A (010)-oriented surface of Y4N2Te3 (space group C2/m) (t_film = 8.1 Å) was studied in HSEsol, where its VBM depth below vacuum equals 4.69 eV.
Within r²SCAN+rVV10, a (10-10)-oriented surface of Rb2LiCrI6 (space group P-3m1) (t_film = 13.6 Å) is found to have a VBM depth below vacuum of 5.53 eV.
A (11-20)-oriented surface of Ba2Ag2AsSb (space group P-6m2) (t_film = 4.7 Å) was studied in SG4, where its VBM depth below vacuum equals 3.46 eV.
A (010)-oriented surface of CaLa2HfO6 (space group P21/c) (t_film = 11.9 Å) was studied in BEEF-vdW, where its VBM depth below vacuum equals 5.62 eV.